Computed values

CaNiGa2 in Cmcm / SG4 / density of states N(E) averaged over approximately E_F ± 0.2 eV: 0.462 states/eV per atom
tetragonal Zn2AgPt2 in P4/mbm, (1 0 0) surface plane, 3.7 Å thin film / r2SCAN / density of states N(E) averaged over approximately E_F ± 0.2 eV: 0.342 states/eV per atom
BiCa, (10-10) slab, approximately 13 Å thick / r2SCAN (remark: doubtful) / density of states N(E) averaged over approximately E_F ± 0.2 eV: 0.227 states/eV per atom
orthorhombic RhNbAs2 in Pnma, (1 0 0) surface plane, 8.5 Å thin film / HSE06 / density of states N(E) averaged over approximately E_F ± 0.2 eV: 0.414 states/eV per atom
orthorhombic NiCo4Ru in Amm2, (0 1 0) surface plane, 7.5 Å thin film / LDA / density of states N(E) averaged over approximately E_F ± 0.2 eV: 1.561 states/eV per atom / electron spin polarization in an energy window around E_F: -33.89 % / maximum spin magnetic moment on a single atom: 1.884 μB
tetragonal RuLa5Te4 in I4/m / r2SCAN / density of states N(E) averaged over approximately E_F ± 0.2 eV: 0.772 states/eV per atom
cubic AlCuPtTi in F-43m, (1 1 0) surface plane, 4.3 Å thin film / r2SCAN+SOC / density of states N(E) averaged over approximately E_F ± 0.2 eV: 0.719 states/eV per atom
Pd3Au2In2Sn in R3m, (11-20) surface, 6.6 Å film / HSE06 (remark: doubtful) / density of states N(E) averaged over approximately E_F ± 0.2 eV: 0.417 states/eV per atom
monoclinic PtHfSi in P21/m, (0 1 0) surface plane, 7.8 Å thin film / TM / density of states N(E) averaged over approximately E_F ± 0.2 eV: 0.599 states/eV per atom
orthorhombic Cu2SiTe3 in Imm2, (1 0 0) surface plane, 6.3 Å thin film / HSE06 / density of states N(E) averaged over approximately E_F ± 0.2 eV: 0.676 states/eV per atom
monoclinic Ta4CN in C2/m, (0 1 0) surface plane, 6.2 Å thin film / HISS / density of states N(E) averaged over approximately E_F ± 0.2 eV: 0.545 states/eV per atom
orthorhombic BiSnAu2 in Pmmn, (1 0 0) surface plane, 6.6 Å thin film / HSE06 / density of states N(E) averaged over approximately E_F ± 0.2 eV: 0.457 states/eV per atom
IrMnCrSi, (110) slab, ~8 Å thick, outermost Cr replaced by V / SOGGA (remark: doubtful) / density of states N(E) averaged over approximately E_F ± 0.2 eV: 0.773 states/eV per atom / electron spin polarization in an energy window around E_F: 12.88 % / maximum spin magnetic moment on a single atom: 3.077 μB
Ta2NbW5 in I4/mmm, (100) surface, 4.5 Å film / HSE12s / density of states N(E) averaged over approximately E_F ± 0.2 eV: 0.959 states/eV per atom
BiSr2F2, (101) slab, around 8 Å in thickness, indices relative to the ordered structure's axes, outermost F exchanged for Cl / r2SCAN / density of states N(E) averaged over approximately E_F ± 0.2 eV: 0.291 states/eV per atom
tetragonal SnInMg2Sr in I4mm, (1 0 0) surface plane, 7.0 Å thin film / HISS / density of states N(E) averaged over approximately E_F ± 0.2 eV: 0.372 states/eV per atom
monoclinic Sn2TiS2Se4 in C2/m, two-dimensional (2D) nanosheet, 2-layer slab / rVV10 / density of states N(E) averaged over approximately E_F ± 0.2 eV: 0.241 states/eV per atom
hexagonal Bi2PtSr6 in P-62m, (10-10) surface plane, 7.6 Å thin film / optPBE-vdW / density of states N(E) averaged over approximately E_F ± 0.2 eV: 0.669 states/eV per atom
Hf3MnIr2 in P4/mmm / HSE03 / density of states N(E) averaged over approximately E_F ± 0.2 eV: 0.404 states/eV per atom
Mg4IrCu2 in R-3m / HSE06 / density of states N(E) averaged over approximately E_F ± 0.2 eV: 0.365 states/eV per atom
orthorhombic Pd3Sr2 in Cmce, (1 1 0) surface plane, 9.7 Å thin film / HSE06 / density of states N(E) averaged over approximately E_F ± 0.2 eV: 0.257 states/eV per atom
trigonal In6PtSr2 in P-3m1 / rev-vdW-DF2 (remark: doubtful) / density of states N(E) averaged over approximately E_F ± 0.2 eV: 0.602 states/eV per atom
monoclinic ZnPtSr2 in P21/m, (0 1 0) surface plane, 4.4 Å thin film / r2SCAN / density of states N(E) averaged over approximately E_F ± 0.2 eV: 0.229 states/eV per atom
MgZr2N3 in Pnma, (001) surface, 14.3 Å film / HSEsol / density of states N(E) averaged over approximately E_F ± 0.2 eV: 0.181 states/eV per atom